Simulation summary

crystal	symmetry	functional	remark	energy of mixing from GaBiS2 and GaSbS2 in the P2/c structure [meV/atom]
monoclinic Ga2BiSbS4	P2, monoclinic	r2SCAN+rVV10	doubtful: it includes the strain energy of another functional's geometry	-1.878